Formula	Symmetry	System	Functional	Result
BiSr2Li4SbI2	R3m, no. 160	-	an optimally tuned hybrid (PBE-based)	optimally tuned short-range exact-exchange fraction 34.1 %; spatial spread of the Wannier orbital on which the hybrid functional is tuned 4.27 Å²
Ga2SiSe	Pna21, no. 33	-	HSE	total magnetic moment per atom 0.00 μ_B/atom
Ti2VO5	C2/c	-	r2SCAN+U	max. atomic moment 2.02 Bohr magnetons; μ_0M_s 0.00 T; ferromagnetic stabilization energy relative to the lowest competing magnetic order -4 meV per magnetic atom
HfScAsS2	R-3m, no. 166	-	r2SCAN+D4	bulk elastic modulus 40 GPa
Zr4Sc3RbB12O2	P-6m2, no. 187	-	r²SCAN	theoretical density 5.12 g/cm^3; decomposition energy (negative if stable) 111 meV/atom; energy of cohesion 6.52 eV per atom; electronic DOS g(EF) 0.20 per eV per atom
tetragonal TiBaO3	-	-	HSE06 with spin-orbit coupling where it matters, at 300 K	conduction-band DOS effective mass from HSE06 1.18 m_0
SrTi2O5	Pmmn	-	HSE	ΔEf -3.26 eV per atom
Al4Zn2Ag3Pd3	P-3m1, no. 164	(01-14) facet	r²SCAN	electron work function 4.75 eV